Calculated properties

DFT (r2SCAN) predicts that an O atom (bonded to 2 Ga and 2 Zn; 3.68 Å from the defect) at interstitial H (charge -1; as a hydroxyl; nearest metals Ga at 2.3 Å, Ga at 2.6 Å, Ga at 2.7 Å, Zn at 3.0 Å and Ga at 3.2 Å) in amorphous gallium zinc oxide with an atomic Ga:Zn ratio of 5:1 (remark: such values missed their lab check; a learned potential made the glass; metals trap two of the electrons; includes a lasting rearrangement of the glass) has a nuclear quadrupole coupling constant C_Q of ¹⁷O of -3.14 MHz and a η (EFG) of 0.60.

r2SCAN+rVV10 predicts that a surface O atom (bonded to H and Zn; accepting 2 H bonds from O; 0.6 Å above the adsorbate-free surface's top heavy atom) beside intact adsorbed HCOOH on hydroxylated wurtzite ZnO(0001), with 5.6 bridging OH per nm² (coverage 0.92 per nm²) (remark: the slab has an unscreened polarization field; at best metastable, as a reacted form is lower; a bond of the surface opens) has an O-H bond distance of 0.96 Å, an O-Zn bond distance of 1.97 Å and a d_min(H···A) for H-bonds accepted from O of 1.67 Å.

hybrid DFT (HSE06) gives the H_i defect in cubic BN (spin state with total moment 1 μB for defect charge 0 and 0 μB for defect charge -1, metastable form of the defect at charge 0) (remark: from an extrapolated curve; such barriers missed their lab check, and real ones can be far lower) a ΔE_b for hole capture, q = -1 (classical, from potential energy curves along the configuration coordinate) of 1.25 eV.

DFT (r2SCAN) predicts that the In vacancy at the P core of the 60° perfect dislocation in InP (space group F-43m) (Burgers vector 1/2⟨110⟩, line along ⟨110⟩, glide plane (111), core structure: glide set, with a 5/7 ring and a single period, one defect per 16.7 Å of line) (remark: not checked against measurements; a neighbour fills the vacancy at the core or in the bulk) has a charge transition level ε(+3/+1) in the bulk, relative to the VBM of 0.07 eV and a charge transition level ε(+1/-3) in the bulk, relative to the VBM of 0.80 eV.

r2SCAN on HSE06 geometries predicts that Mg_Hf-Ti_Hf in ferroelectric orthorhombic HfO2 (charge -1, spin 1/2, about C1 symmetry, nucleus: Ti with 7 O at 1.78 to 2.52 Å, part of the defect, 3.53 Å from the atom with the most spin) (remark: not checked against measurements; this charge is never the stable one; the electron may be partly the host's own; the sign means little, as η is near 1) has a quadrupole coupling constant eQV_zz/h for titanium-47 of -36.2 MHz.

r2SCAN on HSE06 geometries predicts that the Pd_Si defect in beta-Si3N4 (charge -2, spin 1, about Cs symmetry, nucleus: Si with 4 N at 1.66 to 1.75 Å, 3.19 Å from the atom with the most spin, mean of 2 alike) has a spin-up minus spin-down electron count in the atom's Voronoi cell of 0.013 electrons.

a mean-field microkinetic model on RPBE//rev-vdW-DF2 (worse than guessing on published processes) gives the Mo5Si3 film grown by thermal ALD from sequential MoCl4 and SiH3N(CH3)2 exposures, in that order, on Si-terminated Mo5Si3(110) (doses: 10 Pa for 2 s then 100 Pa for 10 s, with 5 s purges) (remark: this model missed its lab check; some by-products' volatility is assumed; saturation is unsure, as dense layers rebuild the surface; self-limited growth, off the film's composition) a net growth per cycle (GPC) of Mo at 300 °C of 0.98 atoms/nm² and a net growth per cycle (GPC) of Si at 300 °C of 2.0 atoms/nm².

r2SCAN-D4/SMD//B3LYP-D4 gives the aqueous cleavage of the Si-O bond of Si(CH2CH2CF3)(CH3)2-OSiH3 (a cluster model of a silylated oxide or low-k film) by acid hydrolysis with H3O⁺ (3 additional explicit water molecules, 1 M etchant, associative mechanism) (remark: this method missed its lab check; in ωB97M-V/SMD it lies below a neighboring minimum, so is no barrier from that side; probably too high, as the hydronium must stay beside the bond) a relative free energy of TS2 at 25 °C (Si-O cleavage, separated reactants taken as zero) of 100.2 kJ mol⁻¹.

harmonic transition-state theory on RPBE//rev-vdW-DF2 gives the reaction BH3* → BH2* + H* on Ru(0001) precovered with 1.3 hfac per nm² (1.59 nm² cell, hfac: hexafluoroacetylacetonate) a log10 of the forward rate constant in s⁻¹ at 200 °C of 10.5, a log10 of the forward rate constant in s⁻¹ at 300 °C of 11.1, a log10 of the forward rate constant in s⁻¹ at 400 °C of 11.5 and a log₁₀(k_−1/s⁻¹), reverse step, per site with θ = 1 for each reacting adsorbate, T = 300 °C of 11.8.

PW6B95-D3(BJ)//ωB97X-D3(BJ) gives the product complex of the gas-phase ligand exchange Rh(hfac)(CO)2 + Al(CH3)2Cl → RhCl(CO)2 + Al(hfac)(CH3)2 (singlet; hfac: hexafluoroacetylacetonate) (remark: not checked against measurements) an enthalpy relative to the separated reactants at 298 K of -138.0 kJ mol⁻¹.

DLPNO-CCSD(T)/CBS//B3LYP-D4 plus ωB97M-V/SMD solvation gives the aqueous reaction of HF with SiF3–NHSiH3 (a molecular model of silicon nitride) to cleave the Si–N linkage (2 additional explicit water molecules, 1 M etchant, associative mechanism) (remark: this method missed its lab check; no saddle was found, so a constrained structure stands in for it) a relative Gibbs energy of TS4 (Si-N bond breaking, 25 °C, separated reactants set to zero) of 2.0 kJ mol⁻¹.

harmonic transition-state theory on RPBE//rev-vdW-DF2 gives the reaction Co(CH2CHCH2)(CO)3* → Co(CH2CHCH)(CO)3* + H* on Si-terminated CoSi2(111) precovered with 5.4 CH3 per nm² (1.49 nm² cell) (remark: the surface itself rearranges; may be too fast, as any rise to the separated fragments isn't counted; the reactant is unbound in this method, so this means little) a log10 of the forward rate constant in s⁻¹ at 200 °C of -1.5, a log10 of the forward rate constant in s⁻¹ at 300 °C of 1.1 and a log10 of the forward rate constant in s⁻¹ at 400 °C of 2.9.